Simulation summary

crystal	space group	case	method	remark	result
TaZr<sub>2</sub>TiSi<sub>8</sub>	Amm2, no. 38	-	PBEsol	-	formation energy from the elements -0.63 eV atom⁻¹
Mn<sub>2</sub>SnS<sub>4</sub>	Cmmm, no. 65	(001) in-plane biaxial strain of +2.4%, no out-of-plane cell relaxation	PBEsol	-	mean nearest-neighbour distance 2.561 Å; minimum first-shell distance around S 2.555 Å; largest S–ligand distance in the first coordination shell 2.613 Å
MgCuZn<sub>2</sub>O<sub>4</sub>	P-42m, no. 111	-	SevenNet-0 (machine-learned potential)	-	c<sub>44</sub> 49.53 GPa
orthorhombic perovskite BaPbO<sub>3</sub>	-	+0.5% strain applied along the [100] axis	r2SCAN	doubtful	hole effective mass m<sub>h</sub>* harmonically averaged over directions 0.633 m_0